At the r²SCAN+rVV10 level, GeS$_2$Sb$_2$Te$_2$ (space group R3m) shows a m$_e$* of 0.21 m0.
At the DFT-LDA level, gamma-phosphorus(V) nitride (-2.4% (001) biaxial strain) shows a m$_e$* of 1.07 m0.